Simulation summary

HSE06 hybrid DFT gives NSF₃ [#186] a theoretical bandgap energy of 6.4 eV.

r2SCAN+rVV10 gives CsCaAs [#129] a theoretical bandgap energy of 1.9 eV.

r2SCAN meta-GGA predicts that PtAg [P-6m2] has a theoretical bandgap energy of 0.0 eV.

DD-r2SCANH with spin-orbit coupling gives Tl₂Al₂Sb₂O₇ [#164] a theoretical bandgap energy of 5.0 eV.